First-principles data

PBEsol run on RbKPb2P2 (P3m1, trigonal) (remark: without LO-TO splitting) finished: top optical phonon = 275 cm⁻¹
HSEsol run on Mg2GeS4 (Fd-3m, cubic) finished: computed band gap = 1.29 eV
PET-MAD-S 1.6 (machine-learned potential) run on LaGe (P63/mmc), started as wurtzite finished: energy relative to the Cmcm structure = 459.0 meV/atom
r2SCAN+D3(BJ) run on TiMo3Se6Te2 (Imm2, orthorhombic), pressure: 4 GPa finished: computed band gap = 0.00 eV